{"formula": "amorphous SiO₂ surface at a coverage of 4.1 OH per nm²", "case": "Cl atom (in Cl2Sn; bonded to Sn; one of 2 alike) of the adsorbed product of the step O-H* + O-SnCl3* → (O)2SnCl2* + HCl (earlier: SnCl4 binds at O-H and loses Cl as HCl), coverage = 0.69/nm2", "xc": "r²SCAN+rVV10", "remark": "one small patch, and a learned potential made the glass; the surface is metastable, as it has a lower form; the product may have lower forms", "Cl–Sn bond length [Å]": 2.29, "height h above the top non-H atom of the adsorbate-free slab [Å]": -1.0}